Simulation summary

| Compound | Space group | System | Functional | Result |
|---|---|---|---|---|
| rock-salt MgO | - | nearest-neighbor v_Mg–v_O pair, spin-1/2 center with net charge +1 and nearly C4v symmetry | hybrid DFT (HSE06) | total spin population on the Mg atoms -0.02 electrons; total spin population on the O atoms 1.01 electrons |
| wurtzite ZnO | - | nearest-neighbor Mg_Zn–v_Zn pair, Q = -1, S = 1/2, point group ~Cs | PBEsol on HSE06 geometries | total spin population on the Mg atoms 0.00 electrons; total spin population on the O atoms 0.87 electrons; total spin population on the Zn atoms 0.13 electrons |
| alpha-quartz SiO2 | P3_221 | nearest-neighbor Mg_Si–N_O pair, +2 charge state, S = 1/2, symmetry close to C1 | r2SCAN on HSE06 geometries | total spin population on the Mg atoms 0.01 electrons; total spin population on the N atoms 0.76 electrons; total spin population on the O atoms 0.20 electrons; total spin population on the Si atoms 0.03 electrons |